Within r2SCAN shifted to the HSE06 gap, La2HfO5 (space group Pnma, no. 62) is found to have a refractive index at 589 nm (along a) of 2.02, a refractive index at 589 nm (along b) of 2.03 and a refractive index at 589 nm (along c) of 2.02.